First-principles data

crystal; space group; case; functional; substitution energy [eV]
Zr3AlC2 MAX phase; -; Hf at the Zr position (Hf_Zr) (3-fold site), 1/24 substitution; r2SCAN meta-GGA; -0.1
ScRh3Si7; R-3c; In substituting for Si (9-fold site), 1 in 28; GGA-PBEsol; 1.2